Task: estimate the r²SCAN+rVV10 result for LaTh3As4 (space group Cmmm).
Answer: product of resistivity and electron mean free path along the least favourable axis 16.5 ×10⁻¹⁶ Ω m²

Task: estimate the r²SCAN result for Fe3GeC (space group C2/c).
Answer: dNN(Fe–C) 1.91 angstrom and dNN(Fe–Ge) 2.44 angstrom